Si (001) (2×1 phase, H-capped elsewhere), band of the Ge-H stretch of GeH bonded to Ge and two Si (one mode per cell) at the reacting site after the step SiH3CH3(g) → SiH2CH3* + H* (at the two atoms of one dimer (bare Ge and bare Ge)), simulation cell of 2.4 nm²; rev-vdW-DF2 (remark: the product may have lower forms); avg. bond length (stretching bonds) 1.555 Å
α-cristobalite SiO2(101) with 4.9 single silanols per nm², band of the Si-O stretch of OH bonded to Si (mixed with the motion of the slab's own bonds; the higher in wavenumber of 2 such; one mode per cell) at the reacting site after the step O-SiH2I* + H2O → O-SiH2(OH)* + HI (earlier: SiH2I2 binds at O-H and loses I as HI), 1.6 nm² cell; DFT-PBEsol (remark: the product may have lower forms); avg. bond length (stretching bonds) 1.627 Å